Simulation summary

- zincite (ZnO), +2.4% biaxial strain in the (10-10) plane, other dimensions held: HSE06 hybrid DFT mean distance to the nearest neighbour 2.011 Å, shortest distance from O to its first shell of neighbours 2.011 Å, longest distance from O to its first shell of neighbours 2.026 Å
- Cu2CaSiTe3S (space group Pc): HSE06 hybrid DFT theoretical band gap 2.20 eV
- LuAsSb (space group P4/nmm): HSE06 hybrid DFT (remark: doubtful) density of states within about 0.2 eV of the Fermi level 0.564 states/eV per atom
- Ca3Al3Ge2NbO14 (space group P321): HSE06 hybrid DFT theoretical band gap 5.46 eV